Simulation summary

ZnY2Sb (Amm2, orthorhombic) was studied in HSE06 hybrid DFT (remark: doubtful: it includes the strain energy of another functional's geometry), where its E_form equals -0.87 eV atom⁻¹. Within SevenNet-l3i5+D3(BJ) (machine-learned potential), ordered BeS0.2Se0.8 (R3m, rhombohedral) is found to have an E_form of -0.86 eV atom⁻¹. Within PET-MAD-S 1.6 (machine-learned potential), ordered RbBr0.2I0.8 (I4/mmm, tetragonal) is found to have an E_form of -1.90 eV atom⁻¹. Ga2Rh2Ge (P-3m1, trigonal) was studied in AM05, where its E_form equals -0.52 eV atom⁻¹.